Calculated properties

Within HSE06 hybrid DFT, neutral In on the Au site in InAu4 in C2/m (30-atom host supercell) is found to have a density of states within about 0.4 eV of the Fermi level of 0.219 states/eV per atom.

Within vdW-DF, Ag5Pt7 in Pmm2 is found to have a density of states within about 0.4 eV of the Fermi level of 0.744 states/eV per atom.

O substituting for N (site 4 of 5) in Hf8CN5 in P1 (1 in 10) was studied in HSEsol, where its density of states within about 0.4 eV of the Fermi level equals 0.366 states/eV per atom.

Within HSE06 hybrid DFT, AgCo3Nb2 in Ama2 is found to have a density of states within about 0.4 eV of the Fermi level of 0.648 states/eV per atom.

The (101) surface of BaFe2Si2 in I4/mmm (11.4 Å film) was studied in r2SCAN meta-GGA, where its density of states within about 0.2 eV of the Fermi level equals 0.448 states/eV per atom, its spin polarisation near the Fermi level equals 4.45 % and its largest spin moment on one atom equals 2.354 μB.

Within PBEsol+U, Fe substituting for Si (site 1 of 2) in keatite (SiO2) in P43212 (1 in 12) is found to have a theoretical widest gap near the Fermi level of 2.108 eV and a theoretical gap between filled and empty levels of 0.862 eV. In the lab, undoped SiO2 (phase not stated) shows a band gap of 9.0 eV (indirect).

CdZn2HgS3Se in P1 was studied in DFT (PBEsol), where its hole mass (harmonic mean over directions) equals 0.252 m_e and its energy of mixing from CdZn3S3Se and CdHg3S3Se in the Cm structure equals 10.44 meV/atom.

Within r2SCAN+D3(BJ)-ATM, the (100) facet of Na5H4F in C2/m (film 9.7 angstroms in thickness) is found to have an electron affinity of 1.79 eV.